| Crystal | Symmetry | Method | Result |
|---|---|---|---|
| YScO3 | Pnma, No. 62 | an optimally tuned hybrid (PBE-based, with a spin-orbit correction) | theoretical lowest direct band gap minus fundamental band gap from the optimally tuned hybrid 0.00 eV |
| CaMg2As2 | P-3m1 | an optimally tuned hybrid (PBE-based, with a spin-orbit correction) | theoretical lowest direct band gap minus fundamental band gap from the optimally tuned hybrid 0.53 eV |
| BaSb2O6 | P-31m | an optimally tuned hybrid (PBE-based, with a spin-orbit correction) | theoretical lowest direct band gap minus fundamental band gap from the optimally tuned hybrid 0.08 eV |
| CaAs2O6 | P-31m, No. 162 | an optimally tuned hybrid (PBE-based, with a spin-orbit correction) | theoretical lowest direct band gap minus fundamental band gap from the optimally tuned hybrid 0.30 eV |
| InAlTe3 | Cc | an optimally tuned hybrid (PBE-based, with a spin-orbit correction) | theoretical lowest direct band gap minus fundamental band gap from the optimally tuned hybrid 0.21 eV |
| HgAuTeF | P21/m, No. 11 | an optimally tuned hybrid (PBE-based, with a spin-orbit correction) | theoretical lowest direct band gap minus fundamental band gap from the optimally tuned hybrid 0.28 eV |
| CaWO4 | I41/a | an optimally tuned hybrid (PBE-based, with a spin-orbit correction) | theoretical lowest direct band gap minus fundamental band gap from the optimally tuned hybrid 0.00 eV |
| (C4H3O2N2F)(C2H3OF3) | P21, No. 4 | an optimally tuned hybrid (PBE-based) | theoretical lowest direct band gap minus fundamental band gap from the optimally tuned hybrid 0.00 eV; tuned fraction of short-range exact exchange 42.3 %; spatial spread of the Wannier orbital on which the hybrid functional is tuned 4.58 Å² |